DFT results

- CH3CH(CH3)OH/Ir(111) with 3.1 acac nm⁻² preadsorbed, 1.61 nm² cell, acac: acetylacetonate: rev-vdW-DF2 (remark: this method missed its lab check on clean surfaces; the layer has a lower arrangement that the search missed; the search may have missed a lower arrangement of the layer; the clean surface's cell may differ in width; it binds differently on the clean surface) ΔE_ads relative to the clean surface (positive = weaker adsorption) 0.34 eV
- Si3H8 adsorbed on Si-terminated C54-TiSi2(111) precovered with 3.7 N(CH3)2 per nm², 1.36 nm² cell: r2SCAN+rVV10//rev-vdW-DF2 (remark: the same calculation in rev-vdW-DF2 missed its lab check on clean surfaces; an adsorbed state may be short-lived; it may split as it lands; it binds differently on the clean surface) ΔE_ads relative to the clean surface (positive = weaker adsorption) 0.41 eV
- NO(ads) on (CH3)3CN-precovered Mo(110) with a (CH3)3CN areal density of 2.9 × 10^14 cm⁻², 1.75 nm² cell: optB88-vdW//rev-vdW-DF2 (remark: the same calculation in rev-vdW-DF2 missed its lab check on clean surfaces; the clean surface's cell may differ in width) ΔE_ads relative to the clean surface (positive = weaker adsorption) 0.03 eV
- atomic Cl adsorbed on Ni/Si-terminated NiSi(111) precovered with 0.6 iPr-dad per nm², 1.54 nm² cell, iPr-dad: 1,4-diisopropyl-1,4-diazabutadiene: RPBE//rev-vdW-DF2 (remark: the same calculation in rev-vdW-DF2 missed its lab check on clean surfaces; the clean surface's cell may differ in width) ΔE_ads relative to the clean surface (positive = weaker adsorption) -0.05 eV
- N2H4 adsorbed on a (10-15) ruthenium surface already carrying 1.8 ethylcyclopentadienyl ligands per square nanometer, 1.69 nm² cell: rev-vdW-DF2 (remark: this method missed its lab check on clean surfaces; the clean surface's cell may differ in width) ΔE_ads relative to the clean surface (positive = weaker adsorption) 0.58 eV
- MoCl4 adsorbate on the Si termination of Mo3Si(110) with an existing N(CH3)2 adlayer (3.7 N(CH3)2 nm⁻²), 1.35 nm² cell: RPBE//rev-vdW-DF2 (remark: the same calculation in rev-vdW-DF2 missed its lab check on clean surfaces; the layer rearranges into a higher form than its reference, and a lower one may exist; it may split as it lands; the search may have missed a lower arrangement of the layer) ΔE_ads relative to the clean surface (positive = weaker adsorption) 1.29 eV
- RhCl(CO)2 adsorbed on Rh(211) precovered with 7.5 CO per nm², 1.07 nm² cell: rev-vdW-DF2 (remark: this method missed its lab check on clean surfaces; an adsorbed state may be short-lived; it may split as it lands) ΔE_ads relative to the clean surface (positive = weaker adsorption) 0.89 eV
- WO2Cl2 adsorbed on the Si-terminated (112) surface of tetragonal WSi2 precovered with Si at 14.5 nm⁻², 1.24 nm² cell: r2SCAN+rVV10//rev-vdW-DF2 (remark: the same calculation in rev-vdW-DF2 missed its lab check on clean surfaces; the surface itself rearranges; it may split as it lands; the search may have missed a lower arrangement of the layer) ΔE_ads relative to the clean surface (positive = weaker adsorption) 0.84 eV